DFT results

compound; symmetry; case; theory; remark; result
C10H16N2O2; P-1; at 1 GPa; r²SCAN+D3(BJ); -; "longest distance from C to its first shell of neighbours 1.398 Å; change in volume -5.859 %"
TiTaFeCo; F-43m; -2% biaxial strain in the (001) plane; GGA-PBEsol; -; "density of states within about 0.2 eV of the Fermi level 0.971 states/eV per atom; mean Fermi velocity 2.939 10⁵ m/s; spin polarisation near the Fermi level 24.80 %; largest spin moment on one atom 0.933 μB; magnetocrystalline anisotropy (positive for an easy axis) -0.046 meV/atom; magnetocrystalline anisotropy per volume (positive for an easy axis) -0.563 MJ/m³"
Ta₂Nb₂SiC₂; R3m; +2.4% equibiaxial strain in (0001), other strain components zero; r²SCAN; doubtful; energy relative to the unstrained cell 22.90 meV/atom
Pb₃Hg₅Te₈; P3m1; -; PET-OMAD-S (machine-learned potential); without LO-TO splitting; highest zone-center phonon 135 cm-1
B20 chromium monogermanide; -; under biaxial strain of -1% in the (001) plane; rSCAN; doubtful; "energy relative to the unstrained cell 2.525 meV/atom; mean in-plane stress, positive in tension -3.067 GPa"
TiMnIr6; P-6m2; -; SevenNet-0 (machine-learned potential); without LO-TO splitting; highest zone-center phonon 225 cm-1
C₂₀H₁₇ClN₂O₄; P1; at 2 GPa; r²SCAN+D3(BJ); doubtful; hole mass (harmonic mean over directions) 2.719 m_e
Co₂Si₃; P3̄m1; -; r²SCAN; -; density of states within about 0.2 eV of the Fermi level 0.299 states/eV per atom
Lu4NO3; Pm-3m; on the lattice of Sc4NO3; GGA-PBEsol; -; "Poisson's ratio (Hill average) 0.291; longitudinal speed of sound in a polycrystal 6.203 km/s; transverse speed of sound in a polycrystal 3.369 km/s; elastic Debye temperature 506.1 K"
MgZnSe₂; Fdd2; -; r²SCAN; -; volume 24.4 Å³/atom
Zr₈C₄O; P4̄m2; -; DFT-LDA; -; density of states within about 0.4 eV of the Fermi level 0.550 states/eV per atom
Pt₆Cu₂Zn; Fmmm; -; r²SCAN+rVV10; -; volume 14.0 Å³/atom
eriochalcite (H₄CuO₂Cl₂); -; -; HSE06+D3(BJ); -; largest spin moment on one atom 0.731 μB
CaCu₂GeS₄; I4̄2m; -; MACE-MPA-0 (machine-learned potential); -; formation energy -0.75 eV/atom
Mn₇NiN₂; P4/mmm; keeping the Mn₇PdN₂ lattice; GGA-PBEsol; doubtful; magnetic moment 0.67 μB/atom
Mo2Co3Si; P63/mmc; on the lattice of Mn2Co3Si; PET-OMat-S (machine-learned potential); -; bulk modulus 244 GPa
NbMoWReSe8; Pmm2; -; r²SCAN+D3(BJ); -; "lattice constant a 3.362 Å; lattice constant b 12.66 Å; lattice constant c 5.784 Å; density 8.028 g/cm³; mean distance to the nearest neighbour 2.524 Å; shortest distance from Se to its first shell of neighbours 2.500 Å"
C6H14O5; C2; at 3 GPa; HSE06+D3(BJ); -; "calculated smallest direct gap 7.950 eV; hole mass (harmonic mean over directions) 1.884 m_e"
TaI3Br; C2/m; -; DFT-LDA; -; volume 31.1 Å³/atom
LuNiSb; F4̄3m; keeping the ScNiSb lattice; GGA-PBEsol; -; magnetic moment 0.00 μB/atom
W2CrTe4Se2; P3m1; -; N12-SX; -; largest spin moment on one atom 2.612 μB
Ir₄Pd₅; I4/mmm; -; r²SCAN; -; "lattice constant a 9.948 Å; lattice constant c 2.711 Å; density 16.10 g/cm³; mean distance to the nearest neighbour 2.672 Å"
CaY3Al8; R3m; -1% biaxial strain in the (0001) plane; r²SCAN; -; "lattice constant a 5.520 Å; lattice constant c 27.38 Å; density 3.604 g/cm³; mean distance to the nearest neighbour 2.916 Å; shortest distance from Al to its first shell of neighbours 2.749 Å; longest distance from Al to its first shell of neighbours 2.801 Å"
Hf₂MoWO₁₀; Pm; -; HSE06@PBE; -; calculated smallest direct gap 2.819 eV